Simulation summary

adsorbate-free Cu(111) surface, ordered monolayer of the carboxylic acid C7H6O2 (R-COOH → RCOO* + ½ H2, R = phenyl), 3.64 × 10¹⁴ molecules/cm², 1 per cell by optB88-vdW on rev-vdW-DF2 geometries (remark: this kind of calculation missed its lab check; such changes were mostly too negative; noisy by about 0.05 eV) → change in work function on coating -1.04 eV
amorphous InGaO_x (In/Ga = 1/5), O atom (bonded to 2 In and 1 Ga; 3.50 Å from the defect) at an O vacancy (charge 0; the missing O was bonded to 1 In and 3 Ga; nearest metals Ga at 1.3 Å, In at 2.2 Å, Ga at 2.4 Å, Ga at 3.0 Å and In at 3.5 Å) by HSE06 on r2SCAN geometries (remark: such values missed their lab check; a learned potential made the glass) → quadrupole coupling C_Q of ¹⁷O 4.80 MHz
free-standing (100) film of 3 cation layers cut from body-centred tetragonal (P42/mnm) GaN, indices in the a, b, c = 5.5, 5.5, 3.2 Å setting, adsorbate-free by r2SCAN+rVV10 (remark: this method missed its lab check) → change from the bulk in the spacing between cation layers 1 and 2 (counted from the surface, mean of both faces) -5.3 %
(111) face of silicon capped with chlorine atoms, reaction SiH4(g) + Cl* → H* + SiH3Cl(g) (exchange with a surface group; the two bonds swap partners) at a surface Si atom, cell cross-section 1.15 nm² parallel to the surface by r2SCAN+rVV10 → H-Si distance at the transition state (a bond that the reaction forms) 1.75 Å, Si-Cl distance at the transition state (a bond that the reaction forms) 2.35 Å, H-Si distance at the transition state (a bond that the reaction breaks) 1.78 Å, Si-Cl distance at the transition state (a bond that the reaction breaks) 2.25 Å, lower bound on the transition state's imaginary frequency 415 cm-1
Br⁻ production by DEA to gas-phase LaBr₂(NH₂) with LaBr(NH₂) as the neutral fragment by PBE0-D3(BJ)//ωB97X-D3(BJ) (remark: not checked against measurements) → thermochemical threshold energy at 0 K 1.46 eV
InGaZnO₄ in a low-density amorphous state at 5.53 g/cm³, In atom (bonded to 5 O and 1 H; to 6 O without the defect; 2.15 Å from the defect) at an O vacancy holding two H (charge 0; as two H on metals; the missing O was bonded to 2 In, 1 Ga and 1 Zn; nearest metals Ga at 1.7 Å, Zn at 2.1 Å, In at 2.5 Å, In at 2.8 Å and Ga at 2.9 Å) by DFT (r2SCAN) (remark: such values missed their lab check, which had only other elements; a learned potential made the glass) → quadrupole coupling C_Q of ¹¹⁵In 142 MHz, field-gradient asymmetry η 0.65
a-HfO₂/ML-MoS₂, O atom (bonded to 2 Hf at 1.97 to 1.98 Å with an angle of 133°; 2.2 Å into the amorphous HfO2 from the interface) in a stack by HSE06 ΔSCF on HSE06+D3(BJ) geometries (remark: atoms' shifts narrowly missed their lab check; one small model of the interface) → core-level O 1s binding-energy shift (relative to the mean line inside the amorphous HfO2) -0.91 eV
amorphous Al2O3 with 7.2 OH per nm², reaction O-H* + SiHCl3 → O-SiCl3* + H2, 1.11 nm² cell by r2SCAN+rVV10 (remark: not checked against measurements; one patch of a glass that a learned potential made; other bonds change too; the slab has a lower form) → reaction energy (from the separated reactants to the adsorbed products) -1.37 eV, reaction energy (from the separated reactants to the separated products) -1.35 eV, desorption energy of the gaseous product 0.01 eV
Ru(cyclo[CCHCHCHCH]) adsorbed on Ru/Si-terminated CsCl-type RuSi(110) by rev-vdW-DF2 → shortest bond from adsorbate Ru to surface Si 2.41 Å, shortest bond from adsorbate Ru to surface Ru 2.51 Å, shortest bond from adsorbate C to surface Ru 2.08 Å, longest Ru-C bond length within the adsorbate 2.26 Å, longest C-C bond length within the adsorbate 1.46 Å
amorphous Si₃N₄ with 4.3×10¹⁴ cm⁻² NH₂ and 4.3×10¹⁴ cm⁻² NH, reaction WCl5 → WCl5* (in which the surface's Si-N bond parts), cell footprint 1.16 nm² by r2SCAN+rVV10 (remark: not checked against measurements; its edge-sharing tetrahedra may be unusually reactive; one patch of a glass that a learned potential made; the slab has a lower form) → reaction energy (from the separated reactants to the adsorbed products) -1.63 eV
an isolated pair of neutral Co and Ag atoms, lowest electronic state found, relative to the separate atoms by scalar-relativistic ωB97M-V (remark: not checked against measurements) → interaction energy (0.3 Å apart) 8082.3 eV, interaction energy (0.35 Å apart) 5432.1 eV, interaction energy (0.4 Å apart) 3774.1 eV, interaction energy (0.45 Å apart) 2711.5 eV, interaction energy (0.5 Å apart) 1990.6 eV, interaction energy (0.6 Å apart) 1046.9 eV
WC-type niobium(III) nitride, after r2SCAN structural relaxation by r2SCAN + Boltzmann transport with a constant mean free path (remark: not checked against measurements) → transverse orbital magnetoresistance Δρ/ρ (averaged over three axes, with field times mean free path at 100 T nm) 1.1 %, transverse orbital magnetoresistance Δρ/ρ (averaged over three axes, with field times mean free path at 1000 T nm) 80 %, longitudinal orbital magnetoresistance Δρ/ρ (averaged over three axes, with field times mean free path at 100 T nm) 0.027 %, longitudinal orbital magnetoresistance Δρ/ρ (averaged over three axes, with field times mean free path at 1000 T nm) 0.90 %
H⁻ + C₂H₅⁺ ion-pair channel of gas-phase C₂H₆ under electron impact, parent molecule: ethane by CCSD(T)//ωB97X-D3(BJ) (remark: not checked against measurements) → thermochemical threshold energy at 0 K 11.64 eV
bare TiN(100), C atom (in C5H5; bonded to H and 2 C; one of 3 alike) of the adsorbed product of the step RuCp2 → Ru(C5H5)* + C5H5*, coverage 0.86 per nm² by r2SCAN+rVV10 (remark: the product may have lower forms) → bond length C-H 1.08 Å, bond length C-C 1.41 Å, height above the adsorbate-free surface's top heavy atom 2.6 Å
single Ni atom adsorbed on the bare Ta-terminated θ-TaN(0001) surface by transition-state theory on r2SCAN+rVV10 with rev-vdW-DF2's prefactor (remark: this method missed its lab check on barriers; the program warned about an electronic state; the slab's magnetism may be an artefact) → rate per path of hopping in the easiest direction (25 °C) 7e+07 s⁻¹, rate per path of hopping in the easiest direction (100 °C) 5.9e+08 s⁻¹, rate per path of hopping in the easiest direction (250 °C) 6.8e+09 s⁻¹, rate per path of hopping in the easiest direction (400 °C) 2.6e+10 s⁻¹
amorphous InGaZnO_x (In/Ga/Zn molar ratio 1/1/4), Ga atom (bonded to 4 O at 1.81 to 1.91 Å), quenched sample no. 2, free of defects by LAK on r2SCAN geometries (remark: such values missed their lab check; a learned potential made the glass) → quadrupole coupling C_Q of ⁷¹Ga 12.1 MHz
gas-phase reaction RuCp(allyl)(CO) + H2 → Ru(allyl)H(CO) + CpH by ωB97M(2)//PBE0-D3(BJ) (remark: not checked against measurements; the saddle lies below the separated products; oxidative addition wasn't searched) → activation enthalpy at 298 K (one step, from separated reactants) 213.2 kJ/mol
CH₃CCCCH on the (110) surface of molybdenum by detailed balance with unit sticking on RPBE//rev-vdW-DF2 (remark: the same calculation in rev-vdW-DF2 missed its lab check on binding energies) → log10 of the desorption rate constant in s⁻¹ (200 °C) -25.6, log10 of the desorption rate constant in s⁻¹ (300 °C) -17.9, log10 of the desorption rate constant in s⁻¹ (400 °C) -12.4
clean AlN(101̄0) surface, reaction N2H4(g) → N2H3* + H* (dissociative adsorption; N2H3 goes to the Al atom and H to the N atom) at two bonded surface atoms (bare Al and bare N), cell cross-section 1.23 nm² parallel to the surface by transition-state theory on r2SCAN+rVV10 (remark: this method missed its lab check on barriers) → log10 of the rate constant of crossing the barrier in s⁻¹ (from the adsorbed state, 1100 °C) 11.7, log10 of the rate constant of crossing the barrier in s⁻¹ (from the adsorbed state, 1350 °C) 11.9, log10 of the rate constant of crossing the barrier in s⁻¹ (from the adsorbed state, 1600 °C) 12.1
otherwise H-covered 4H-SiC(000-1) with bilayer steps, reaction CH3* + H* → CH2* + H2(g) (elimination from an adsorbed fragment; the group's H leaves with the other site's H, and its C atom bonds to that site) at an atom of a step's edge and a top atom bonded to it (Si-CH3 and C-H), 2.62 nm² cell by transition-state theory on RPBE//r2SCAN+rVV10 (remark: not checked against measurements) → log10 of the rate constant of crossing the barrier in s⁻¹ (1100 °C) -0.7, log10 of the rate constant of crossing the barrier in s⁻¹ (1350 °C) 1.7, log10 of the rate constant of crossing the barrier in s⁻¹ (1600 °C) 3.5
the reaction NH3* → NH2* + H* on Ru(10-15) by rev-vdW-DF2 (remark: not checked against measurements) → reaction energy (each species adsorbed separately) -0.58 eV
V_O near the SiO₂/4H-SiC(112̄0) interface, at a depth of 2.0 Å in amorphous SiO₂ from interface 1, 2-fold coordinated by Si by HISS (remark: one site in one model; the same calculation in HSE06 missed its lab check) → transition level above valence band of 4H-SiC (+2/0) 0.17 eV
ScAg₂ [I4/mmm] by r2SCAN + Boltzmann transport with electron-phonon scattering (remark: this method missed its lab check) → phonon-limited resistivity at 295 K (along a) 8.81 μΩ cm, phonon-limited resistivity at 295 K (along c) 9.61 μΩ cm, phonon-limited resistivity at 295 K (from the conductivity's mean over directions) 9.07 μΩ cm, electron mean free path at 295 K, as ρλ over the phonon-limited resistivity 18.1 nm
Ga₂O₃ in the amorphous state, O atom (bonded to 3 Ga at 1.83 to 1.99 Å) (the lower in coupling of 2 such), quenched sample no. 4, free of defects by DFT (r2SCAN) (remark: such values missed their lab check; a learned potential made the glass) → quadrupole coupling C_Q of ¹⁷O 4.88 MHz, field-gradient asymmetry η 0.38
one Mo atom filling a single Nb vacancy 0.7 Å beneath the Si-terminated (101̄2) facet of NbSi₂ by RPBE on rescaled rev-vdW-DF2 geometries (remark: the same calculation in rev-vdW-DF2 missed its lab check on pure metals) → substitution energy (Mo taken from solid Mo, Nb returned to solid Nb) 0.13 eV, segregation energy (from the like site 4.1 Å deep, negative if this site is favored) -0.18 eV
the Si adatom on Si-terminated MnP-type RhSi(011), ideal cut, lowest-energy termination by RPBE + transition-state theory with r2SCAN vibrations (remark: the same calculation in r2SCAN missed its lab check on pure metals' adatoms) → log10 of the defect's own diffusion coefficient in cm²/s at 300 °C (across [100]) -9.1, log10 of the surface mass-transport diffusivity δD in cm³/s at 100 °C (across [100], stoichiometric crystal) -25.6, log10 of the surface mass-transport diffusivity δD in cm³/s at 300 °C (across [100], stoichiometric crystal) -20.2, log10 of the surface mass-transport diffusivity δD in cm³/s at 400 °C (across [100], stoichiometric crystal) -18.7
In + OH⁻ dissociation channel of gaseous In(OH)⁻ by ωB97M-V//ωB97X-D3(BJ) (remark: not checked against measurements; more diffuse functions might bind the anion more) → dissociation energy at 0 K 2.32 eV
N on O's site in amorphous In-Ga-Zn oxide (In:Ga:Zn = 4:2:3), at an O site originally bonded to Ga at 1.85 Å, In at 2.09 Å, In at 2.14 Å by DFT (r2SCAN) (remark: a learned potential made the glass; not checked against measurements, and a related check on crystals missed; a single hole may be bound too weakly; one site in one model) → transition level below conduction band (+1/0) 1.00 eV, transition level above valence band (+1/0) 0.12 eV
amorphous SiO₂ with 4.1 OH/nm², reaction O-H* + acetone → O-(acetone·H)*, cell footprint 1.45 nm² by ωB97M-V//r2SCAN+rVV10 (remark: not checked against measurements; one patch of a glass that a learned potential made; the slab has a lower form) → reaction energy (from the separated reactants to the adsorbed products, with the surface annealed) -0.62 eV
aqueous conversion of [Sn(HPO4)(OH)2]²⁻ (trigonal pyramidal, singlet, ligand bound by 1 phosphoryl O, protonated at phosphoryl O) to [Sn(PO4)(OH)]²⁻ (trigonal pyramidal, singlet, ligand bound by 2 phosphoryl O), balanced by liquid water; ligand, in any protonation state: phosphate by r2SCAN-D4/SMD//B3LYP-D4 with no outer waters (remark: not checked against measurements) → standard Gibbs energy change at 25 °C 11.6 kJ/mol
amorphous HfO2 with 6.7 OH per nm², reaction O-H* + Ru(tmm)(CO)3 → O-Ru(CO)3(tmm·H)* (Ru(tmm)(CO)3 = tricarbonyl(trimethylenemethane)ruthenium) at a full inhibitor layer of butylphosphonic acid (bound by BuPO3H2 + OH* → PC4H10O3* + H2O; 3.3 per nm²), 1.19 nm² cell, gas at 10 Pa by transition-state theory on HSE06-D3(BJ)//r2SCAN+rVV10 (remark: not checked against measurements; a higher saddle may lie on the way; from a constrained structure, not a true saddle; one patch of a glass that a learned potential made; with estimated vibrations) → log10 of the rate constant of the reaction from the adsorbed state in s⁻¹ (250 °C) -15.2
aqueous [Sn(H3SiO4)(H2O)4]⁺, roughly square pyramidal, singlet, ligand bound by 1 O, protonated at O ×3; ligand, in any protonation state: silicate by ωB97M-V/SMD//B3LYP-D4 with no outer waters → intrinsic atomic orbital charge on Sn 1.18 e, intrinsic atomic orbital charge on the H3SiO4 ligand -0.64 e, mean intrinsic atomic orbital charge per water ligand 0.12 e, intrinsic atomic orbital charge on the most positive H 0.432 e